Calculated properties

Ti2Ag5 (I4/mmm), (110) surface, 6.1 Å film by HSE06 => work function 4.02 eV
Ta5W4Pd (P4/mmm), (110) surface, 9.1 Å film by SG4 => work function 4.67 eV
θ-CuGa2(001) slab, 5.8 Å film by HSE06 => work function 4.45 eV
rhombohedral HfTaVC2(11-20) slab (R3m), 7.8 Å film by r2SCAN => work function 3.25 eV
monoclinic Y8IrZn2(110) slab (C2/m), 14.5 Å film by HSE06 => work function 3.06 eV
tetragonal RhPd3(100) slab (I4/mmm), 7.7 Å film by LDA => work function 5.40 eV
tetragonal ZrNi2Si2(100) slab (I4/mmm), 9.3 Å film by HSE06 => work function 4.57 eV
WP2 (C2/m), (010) surface, 6.3 Å film by PBEsol => work function 4.85 eV